Task: estimate the r2SCAN+rVV10 result for InCd$_2$AgSe$_4$ (I$\bar{4}$2m, No. 121) (temp. 300 K).
Answer: phonon thermal conductivity in the a direction inside one 100 nm grain 0.97 W/(m·K), lattice thermal conductivity along the b axis within a single 100 nm grain 0.97 W/(m·K) and grain-interior phonon thermal conductivity parallel to c at 100 nm grain size 1.0 W/(m·K)

Task: estimate the r2SCAN+U result for FeBiSbO$_6$ (P$\bar{3}$, No. 147) (temp. 600 K).
Answer: phonon thermal conductivity in the a direction inside one 100 nm grain 2.4 W/(m·K), lattice thermal conductivity along the b axis within a single 100 nm grain 2.4 W/(m·K) and grain-interior phonon thermal conductivity parallel to c at 100 nm grain size 2.0 W/(m·K)

Task: estimate the r2SCAN+U result for Fe2PdO5 (C2/c) (at 300 K).
Answer: phonon thermal conductivity in the a direction inside one 100 nm grain 5.3 W/(m·K), lattice thermal conductivity along the b axis within a single 100 nm grain 6.6 W/(m·K) and grain-interior phonon thermal conductivity parallel to c at 100 nm grain size 6.7 W/(m·K)

Q: What does r2SCAN give for Nb$_3$O$_7$F (Cm, No. 8) (temp. 600 K)?
A: The phonon thermal conductivity in the a direction inside one 100 nm grain is 3.1 W/(m·K), the lattice thermal conductivity along the b axis within a single 100 nm grain is 3.5 W/(m·K) and the grain-interior phonon thermal conductivity parallel to c at 100 nm grain size is 4.4 W/(m·K).